DFT results

reaction Si2Cl6* → 2 SiCl3* on Si-terminated hexagonal MoSi2(10-11); harmonic transition-state theory on optB88-vdW//rev-vdW-DF2 (remark: the same calculation in rev-vdW-DF2 missed its lab check on barriers; a lower path, on which other bonds change too, may exist; only an estimate, as no saddle converged); log10 of the forward rate constant in s⁻¹ (200 °C): -1.0; log10 of the forward rate constant in s⁻¹ (300 °C): 1.5; log10 of the forward rate constant in s⁻¹ (400 °C): 3.2; log10 of the backward rate constant in s⁻¹ (300 °C, per site at unit coverages): -5.1; log10 of the reaction probability per collision from the gas (300 °C): -9.5
aqueous-phase hydrolysis of the Si-O linkage by H3O⁺ in the Si(OSiH3)2(CH3)-OSiH3 cluster representing a low-κ organosilicate dielectric, 3 further explicit waters, etchant at 1 mol/L, associative path; ωB97M-V/SMD//B3LYP-D4 (remark: this method missed its lab check; the change with temperature is unreliable; probably too high, as the hydronium must stay beside the bond); Gibbs energy barrier at 80 °C (largest rise from the reactants or any minimum reached first): 107.5 kJ/mol; log10 of the Eyring rate per bond in s⁻¹ (80 °C, 1 mol/L of etchant): -3.0; Gibbs energy barrier at 160 °C (largest rise from the reactants or any minimum reached first): 123.7 kJ/mol; log10 of the Eyring rate per bond in s⁻¹ (160 °C, 1 mol/L of etchant): -2.0
HfO2/Si(001) interface, O atom (bonded to 2 Si at 1.64 Å with an angle of 157°; 1.6 Å from the defect's centre; 0.2 Å into the Si from the interface) at a Si dangling bond (backed by two Si and one O) (charge 0; spin moment 1 μB; 0.6 Å into the Si from the interface) in a stack; r²SCAN ΔSCF on HSE06 geometries (remark: atoms' shifts narrowly missed their lab check; one small model of the interface; the mean of any spin-split line); core-level O 1s binding-energy shift (relative to the same atom without the defect): -0.11 eV
amorphous In-Ga-Zn oxide (In:Ga:Zn = 1:3:2), In atom (bonded to 6 O; 2.79 Å from the defect) at interstitial H (charge +1; as a hydroxyl; nearest metals Zn at 2.4 Å, In at 2.5 Å, In at 2.8 Å, Ga at 2.9 Å and Zn at 2.9 Å); HSE06 on r²SCAN geometries (remark: such values missed their lab check, which had only other elements; a learned potential made the glass); quadrupole coupling C_Q of ¹¹⁵In: -93 MHz